Simulation summary

Formula  Case  Functional  Remark  Adsorption energy before reaction (negative if bound) [eV]  Reaction energy (from the separated reactants to the product) [eV]
H/Ge(001)-(2×1), H-covered everywhere but the reaction site  reaction SiH4(g) → SiH3* + H* (dissociative adsorption) at the two atoms of one dimer (bare Ge and bare Ge), periodic surface cell, 2.56 nm²  HSE06-D3(BJ)//r2SCAN+rVV10  not checked against measurements  -0.45  -1.79